Calculated properties

1. surface reaction MoCl₄(ads) + H(ads) → MoCl₃(ads) + HCl(ads) on Mo(110) bearing 10.7 preadsorbed H per nm², 1.12 nm² cell: harmonic transition-state theory on RPBE//rev-vdW-DF2 (remark: it may split as it lands; the barrier may be too high, as the path starts above the reactants' lowest state; only an estimate, as no saddle converged; may be too fast, as any rise to the separated fragments isn't counted) log10 of the site-normalized forward rate constant in s⁻¹ at unit coverages, 200 °C -11.0, log10 of the site-normalized forward rate constant in s⁻¹ at unit coverages, 300 °C -6.6, log10 of the site-normalized forward rate constant in s⁻¹ at unit coverages, 400 °C -3.6
2. reaction Al(CH3CH(CH2)CH3)3* → Al(CH3CH(CH2)CH3)2* + CH3CH(CH2)CH3* on Al-terminated Al3Ta(110): harmonic transition-state theory on rev-vdW-DF2 (remark: this method missed its lab check on barriers) log10 k_fwd (s⁻¹) at 200 °C 12.2, log10 k_fwd (s⁻¹) at 300 °C 12.3, log10 k_fwd (s⁻¹) at 400 °C 12.3, log₁₀(k_−1/s⁻¹), reverse step, per site with θ = 1 for each reacting adsorbate, T = 300 °C 8.3, log10 γ at 300 °C, γ = reaction probability per gas-surface collision 0.0
3. decomposition of surface-bound CH₃CH(CH₂)OH to surface-bound CH₃C(CH₂)OH and hydrogen adatom on Ir(111): harmonic transition-state theory on rev-vdW-DF2 (remark: this method missed its lab check on barriers) log10 k_fwd (s⁻¹) at 200 °C 10.3, log10 k_fwd (s⁻¹) at 300 °C 10.9, log10 k_fwd (s⁻¹) at 400 °C 11.3, log₁₀(k_−1/s⁻¹), reverse step, per site with θ = 1 for each reacting adsorbate, T = 300 °C 7.5
4. the reaction EtCpH* → (EtCp)* + H* on Rh(211), EtCpH: 1-ethylcyclopentadiene: harmonic transition-state theory on rev-vdW-DF2 (remark: this method missed its lab check on barriers) log10 k_fwd (s⁻¹) at 200 °C 8.4, log10 k_fwd (s⁻¹) at 300 °C 9.2, log10 k_fwd (s⁻¹) at 400 °C 9.8, log₁₀(k_−1/s⁻¹), reverse step, per site with θ = 1 for each reacting adsorbate, T = 300 °C 5.2, log10 γ at 300 °C, γ = reaction probability per gas-surface collision 0.0